Computed values

r2SCAN predicts that Cd_Ag in AgCuZnGeTe4 [I-4, no. 82] (Cd doping level: 12.5%) has a density of states within about 0.4 eV of the Fermi level of 0.175 states/eV per atom.
SG4 predicts that neutral Pt_Rh in Ru2RhPt [P4mm, no. 99] (periodic cell with 32 atoms) has a density of states within about 0.4 eV of the Fermi level of 1.068 states/eV per atom.